We ran DFT-r2SCAN on Sc₅Te (space group Cm) and found that its ħω_p is 1.36 eV, its root-mean-square Fermi velocity is 1.70 ×10⁵ m/s, its ρλ is 48.6 ×10⁻¹⁶ Ω m², its lowest plasma frequency ω_p is 0.87 eV, its highest plasma frequency ω_p in any direction is 1.88 eV and its product of resistivity and electron mean free path along the most favourable axis is 26.9 ×10⁻¹⁶ Ω m².
We ran DFT-r2SCAN on MoW₂Ta (space group Imm2) and found that its ħω_p is 6.51 eV, its root-mean-square Fermi velocity is 8.52 ×10⁵ m/s, its ρλ is 10.8 ×10⁻¹⁶ Ω m², its lowest plasma frequency ω_p is 6.21 eV, its highest plasma frequency ω_p in any direction is 6.73 eV and its product of resistivity and electron mean free path along the most favourable axis is 10.3 ×10⁻¹⁶ Ω m².
We ran r2SCAN+rVV10 on Ra3PI2 (space group C2/m) and found that its ħω_p is 2.62 eV, its root-mean-square Fermi velocity is 5.09 ×10⁵ m/s, its ρλ is 37.8 ×10⁻¹⁶ Ω m², its lowest plasma frequency ω_p is 2.46 eV, its highest plasma frequency ω_p in any direction is 2.73 eV and its product of resistivity and electron mean free path along the most favourable axis is 35.8 ×10⁻¹⁶ Ω m².
We ran DFT-r2SCAN on InCu₂Mg₂ (space group C2/m) and found that its ħω_p is 6.55 eV, its root-mean-square Fermi velocity is 10.4 ×10⁵ m/s, its ρλ is 12.6 ×10⁻¹⁶ Ω m², its lowest plasma frequency ω_p is 5.30 eV, its highest plasma frequency ω_p in any direction is 7.72 eV and its product of resistivity and electron mean free path along the most favourable axis is 9.57 ×10⁻¹⁶ Ω m².
We ran DFT-r2SCAN on ZrMg₂Sc₃ (space group P4/mmm) and found that its ħω_p is 3.16 eV, its root-mean-square Fermi velocity is 3.37 ×10⁵ m/s, its ρλ is 17.5 ×10⁻¹⁶ Ω m², its lowest plasma frequency ω_p is 2.14 eV, its highest plasma frequency ω_p in any direction is 3.56 eV and its product of resistivity and electron mean free path along the most favourable axis is 13.8 ×10⁻¹⁶ Ω m².
We ran DFT-r2SCAN on FeLaSi₂ (space group P1̄) and found that its ħω_p is 2.05 eV, its root-mean-square Fermi velocity is 2.74 ×10⁵ m/s, its ρλ is 34.5 ×10⁻¹⁶ Ω m², its lowest plasma frequency ω_p is 1.62 eV, its highest plasma frequency ω_p in any direction is 2.33 eV and its product of resistivity and electron mean free path along the most favourable axis is 27.8 ×10⁻¹⁶ Ω m².
When BiGaSr₂P (space group P2₁/m) is calculated with r2SCAN+rVV10, the ħω_p is 2.26 eV, the root-mean-square Fermi velocity is 3.81 ×10⁵ m/s, the ρλ is 39.2 ×10⁻¹⁶ Ω m², the lowest plasma frequency ω_p is 0.70 eV, the highest plasma frequency ω_p in any direction is 3.45 eV and the product of resistivity and electron mean free path along the most favourable axis is 17.4 ×10⁻¹⁶ Ω m².
We ran DFT-r2SCAN on Mn₃C₂ (space group Pnma) and found that its ħω_p is 1.85 eV, its root-mean-square Fermi velocity is 1.60 ×10⁵ m/s, its ρλ is 24.9 ×10⁻¹⁶ Ω m², its lowest plasma frequency ω_p is 1.07 eV, its highest plasma frequency ω_p in any direction is 2.43 eV and its product of resistivity and electron mean free path along the most favourable axis is 15.7 ×10⁻¹⁶ Ω m².